Computed values

compound, case, functional, remark, "E_B(Cl 2p3/2) (adsorbate-free surface E_vac = 0, calibrated to one experimental line) [eV]"
"HfO2(001) (monoclinic, clean surface)", "Cl atom (bonded to Ta, and to Hf of the surface; Cl-Ta 2.41 Å, Cl-surface Hf 2.79 Å) of intact adsorbed TaCl5, coverage 0.95 per nm²", HSE06 ΔSCF on r2SCAN+rVV10 geometries, "its lab check passed, but had no case like this; the surface is metastable, as it has a lower form; at best metastable, as a reacted form is lower", 205.30